HF on the hydroxylated (001) facet of monoclinic-phase ZrO2 bearing 7.5 bridging OH nm⁻² (molecular adsorption, coverage 0.93 nm⁻²) was studied in r2SCAN+rVV10 (remark: at best metastable, as a reacted form is lower in r2SCAN+rVV10), where its d_min(F_ads-Zr_surf) equals 2.43 Å, its F-H(ads)···O hydrogen bond length (shortest, H···O) equals 1.51 Å and its largest change in F-H bond length on adsorption equals 0.078 Å.